Simulation summary

At the DFT (PBEsol) level, TiNiCo4 (F-43m) (on the lattice of TiIrCo4) (remark: doubtful; without LO-TO splitting) shows a highest Γ-point phonon frequency of 394 1/cm.

According to SevenNet-0 (machine-learned potential), BaSrZn3O5 (Amm2) (remark: without LO-TO splitting) has a highest Γ-point phonon frequency of 552 1/cm.

According to SevenNet-l3i5 (machine-learned potential), TiHfIr$_{2}$ (P4/mmm) (remark: without LO-TO splitting) has a highest Γ-point phonon frequency of 232 1/cm.

According to PET-OMat-S (machine-learned potential), Ti3Mo2Pt (P4/mmm) (at 2 GPa) (remark: without LO-TO splitting) has a highest Γ-point phonon frequency of 279 1/cm.

At the PET-OMat-S (machine-learned potential) level, ZnCd$_{5}$S$_{4}$Se$_{2}$ (Cm) (remark: without LO-TO splitting) shows a highest Γ-point phonon frequency of 280 1/cm.

At the rVV10 level, Pt$_{2}$S$_{2}$SeTe (Pm) (under +0.75% shear between [010] and [100]) (remark: without LO-TO splitting) shows a highest Γ-point phonon frequency of 277 1/cm.

According to DFT (PBEsol), InNi$_{2}$Ga (P4/mmm) (remark: without LO-TO splitting) has a highest Γ-point phonon frequency of 211 1/cm.

According to r2SCAN meta-GGA, Ga$_{4}$AlBN$_{6}$ (R3) (uniaxial strain ∥ [0001]: -1%) (remark: without LO-TO splitting) has a highest Γ-point phonon frequency of 813 1/cm.

According to MACE-MPA-0 (machine-learned potential), HfTiSi (I4/mmm) (remark: without LO-TO splitting) has a highest Γ-point phonon frequency of 332 1/cm.

According to PBEsol0, BaZrP$_{2}$O$_{8}$ (P$\bar{3}$m1) (remark: without LO-TO splitting) has a highest Γ-point phonon frequency of 1241 1/cm.

At the HSE06 hybrid DFT level, Nb2Pd (Fmmm) (-0.5% biaxial strain in the (100) plane) (remark: doubtful: differences from other cells or methods may come from unequal k-meshes, smearings or other settings; without LO-TO splitting) shows a highest Γ-point phonon frequency of 237 1/cm.

According to r2SCAN meta-GGA, Sn$_{3}$Si$_{7}$ (I$\bar{4}$m2) (keeping the Ge$_{3}$Si$_{7}$ lattice) (remark: without LO-TO splitting) has a highest Γ-point phonon frequency of 549 1/cm.

At the r2SCAN meta-GGA level, Rh$_{2}$ZnIn (P4/mmm) (biaxially strained by -2% in the (110) plane) (remark: without LO-TO splitting) shows a highest Γ-point phonon frequency of 234 1/cm.

At the PET-OMat-S (machine-learned potential) level, NbRhZn (I4mm) (remark: without LO-TO splitting) shows a highest Γ-point phonon frequency of 231 1/cm.

According to DFT (PBEsol), TaPt3 (Pm-3m) (remark: without LO-TO splitting) has a highest Γ-point phonon frequency of 161 1/cm.

At the SG4 level, LiRhF4 (Cmmm) (+2.4% uniaxial strain along [010]) (remark: without LO-TO splitting) shows a highest Γ-point phonon frequency of 557 1/cm.

At the HSE06 hybrid DFT level, La$_{2}$RhCuC (P4/mmm) (remark: without LO-TO splitting) shows a highest Γ-point phonon frequency of 701 1/cm.

At the DFT (PBEsol) level, Lu$_{10}$CuAu (I4/mmm) (uniaxial strain ∥ [001]: +2.4%) (remark: without LO-TO splitting) shows a highest Γ-point phonon frequency of 120 1/cm.

According to rVV10, WTaS$_{3}$Se (P3m1) (remark: without LO-TO splitting) has a highest Γ-point phonon frequency of 368 1/cm.

According to DFT (PBEsol), MgZn$_{2}$S$_{3}$ (P3m1) (remark: without LO-TO splitting) has a highest Γ-point phonon frequency of 380 1/cm.

According to HSE06 hybrid DFT, CrZrCN (R3m) (remark: not the ground state; without LO-TO splitting) has a highest Γ-point phonon frequency of 673 1/cm.

At the N12 level, TiNb$_{2}$Ru (F$\bar{4}$3m) (under 9 GPa pressure) (remark: without LO-TO splitting) shows a highest Γ-point phonon frequency of 276 1/cm.

At the r2SCAN meta-GGA level, Sc$_{2}$NbZn (P4/mmm) (biaxially strained by -1.2% in the (100) plane) (remark: without LO-TO splitting) shows a highest Γ-point phonon frequency of 232 1/cm.

At the r2SCAN meta-GGA level, half-Heusler NbIrGe (remark: without LO-TO splitting) shows a highest Γ-point phonon frequency of 221 1/cm.